First-principles data

compound & space group & system & theory & calculated band gap [eV] \\
\hline
La$_{2}$Pd$_{4}$P$_{3}$ & I$\bar{4}$m2, no. 119 & (100) surface, 4.2 Å thick layer & HSE06 & 0.00 \\
TiNi$_{2}$Si$_{6}$ & P$\bar{3}$m1, no. 164 & (10$\bar{1}$0) surface, 9.6 Å thick layer & TM & 0.00 \\